{"formula": "pristine copper (111) substrate", "case": "surface Cu atom (bonded to 9 Cu, and to O of the adsorbate; 0.1 Å above the adsorbate-free surface's top heavy atom) beside intact adsorbed Co(CO)3(NO), adsorbed at a surface density of 1.14 × 10¹⁴ per cm²", "xc": "RPBE ΔSCF on r2SCAN+rVV10 geometries", "remark": "its lab check passed, but had no case like this", "Cu 2p3/2 core-level binding energy (CLBE, Fermi-level reference, aligned to one measured peak) [eV]": 932.53, "ΔBE(Cu 2p3/2) vs. the substrate peak [eV]": -0.28}